When monoclinic La2NiTiO6 (space group P2_1/c) is calculated with r²SCAN, the bulk modulus B0 is 169 GPa.

We ran r²SCAN+rVV10 on rhombohedral CaSn2As2 (space group R-3m) and found that its bulk modulus B0 is 50 GPa.

When monoclinic RuGe2 (space group C2/m) is calculated with r²SCAN, the net magnetization is 0.00 μB/atom.

We ran r²SCAN on the (10-17) surface of Sc2Ti3B2C4 (space group P63/mmc) and found that its specific surface energy is 2.81 J m-2.

We ran r²SCAN on H_i in monoclinic La3Pd2 (space group C2/m) and found that its Eb of one added H atom is 0.92 eV, its excess volume of the cell with one added H atom over the pristine cell is 4.2 Å³ and its change in total cell magnetisation on addition of one hydrogen atom is -0.63 μ_B.

When tetragonal Cu4In3Si4BS16 (space group P-4) is calculated with r²SCAN, the enthalpy of formation is -0.63 eV/atom.

We ran r²SCAN on Tl3AgI4 (space group Pmmn) and found that its electronic part of the relative permittivity at the r²SCAN level is 6.01.

We ran r²SCAN on cubic Sc3Al (space group Pm-3m) (remark: the magnetic order is undecided) and found that its max. atomic moment is 0.43 μ_B, its μ_0M_s is 0.23 T, its absolute DOS spin polarization at EF is 56 % and its energy of the lowest non-ferromagnetic order relative to the ferromagnetic state is 1 meV per magnetic atom.

We ran HSE on orthorhombic Li2Mg3ZrO6 (space group Fddd) and found that its volume is 9.7 Å³/atom.

We ran r²SCAN on the (2-1-11) face of trigonal MoIr2Pt6 (space group P-31m) and found that its E_vac − EF is 5.46 eV.

We ran r²SCAN+rVV10 on the (311) surface of AgI (space group Fm-3m) (remark: perhaps lowered by a distortion) and found that its specific surface energy is 0.28 J m-2.

We ran HSE on hexagonal Ba3Pt2TiO9 (space group P6_3/mmc) and found that its theoretical Eg (direct) is 3.20 eV.

We ran r²SCAN on ScIn(PO4)2 (space group I-4m2) and found that its modulus of elasticity in shear is 77 GPa and its Young's modulus is 200 GPa.

We ran r²SCAN+U on brownmillerite Sr2FeScO5 and found that its max. atomic moment is 3.70 μ_B, its μ_0M_s is 0.00 T and its energy of the lowest non-ferromagnetic order relative to the ferromagnetic state is -127 meV per magnetic atom.

When trigonal GaSi2O4(AsO4) (space group P3_2) is calculated with r²SCAN+rVV10, the bulk modulus B0 is 44 GPa.

We ran SCAN on tetragonal LiY2Ru (space group P4/mbm) and found that its enthalpy of formation is -0.18 eV/atom.

We ran HSEsol on tetragonal Mg8Hg23BeS32 (space group P-42m) and found that its net magnetization is 0.00 μB/atom.

When orthorhombic Zr2Ti2N3 (space group Cmmm) is calculated with r²SCAN, the bulk modulus B0 is 224 GPa.

When trigonal Ba21OSe6S8F12 (space group P-31m) is calculated with HSE, the theoretical band gap is 3.10 eV.

When orthorhombic Ta7PtB8 (space group Pmmm) is calculated with r²SCAN, the enthalpy of formation is -0.83 eV/atom.

We ran r²SCAN on the (1 0 0) face of tetragonal TaNiBe (space group P4/nmm) and found that its specific surface energy is 2.70 J m-2.

We ran r²SCAN on monoclinic Hf4Si3As5 (space group Pm) and found that its enthalpy of formation is -0.76 eV/atom.

When the (31-1) surface of Pb3CdRu4O14 (space group C2) is calculated with r²SCAN, the specific surface energy is 0.94 J m-2.

When orthorhombic Hf2GeTe2 (space group Pnma) is calculated with r²SCAN+D4, the volume is 23.8 Å³/atom.